Ag3Au7K2 (space group Imm2) / r²SCAN / density: 11.54 g/cm3 / formation energy ΔEcp relative to the most competing phases: 5 meV per atom / E_coh per atom: 3.06 eV/atom / Fermi-level density of states: 0.24 per eV per atom